{"compound": "tetragonal CdIn2GeAs4", "space_group": "I-42m", "method": "DFT (r2SCAN)", "calculated gap between filled and empty levels [eV]": 0.068}
{"compound": "orthorhombic NbCoP(010) slab", "space_group": "Pnma", "system": "3.6 Å film", "method": "DFT-PBEsol", "work function [eV]": 4.45}
{"compound": "tetragonal MnGaGe", "space_group": "I4/mmm", "method": "DFT (r2SCAN)", "formation energy [eV/atom]": -0.12}
{"compound": "tetragonal ScPt2Si2(100) slab", "space_group": "P4/nmm", "system": "7.7 Å film", "method": "DFT-PBEsol", "work function [eV]": 4.54}